DFT results

ZrTiN2 in R-3m, W substituting for Zr, 1 in 7 / DFT (PBEsol) / lattice parameter along the a axis 3.087 Å / unit cell dimension c 15.17 Å / average nearest-neighbor distance at the 6-coordinate dopant site 2.217 Å / ΔV_atom/V_atom -1.290 %
Ge2N2O in Cmc21, (110) surface, 14.8 Å film / DFT (PBEsol) / theoretical direct band gap 2.169 eV
ZrTi2N3 in I4/mmm, Mn substituting for Ti (MnTi), 1 of 10 replaced / r2SCAN meta-GGA / substitution energy 2.49 eV
ordered W0.5Mo0.5Ge0.5Si1.5 in Cm / DFT (PBEsol) / formation energy per atom -0.41 eV/atom